- Zr₆FeAl₂ (P6̄2m): PBEsol+DMFT maximum PM-phase persistent d-shell moment 0.206 μB, largest instantaneous d-electron local moment 1.763 μB
- MnIr2Al3 (P4/mmm), (101) surface, 11.2 Å film: PBEsol+DMFT maximum PM-phase persistent d-shell moment 3.434 μB, largest instantaneous d-electron local moment 3.592 μB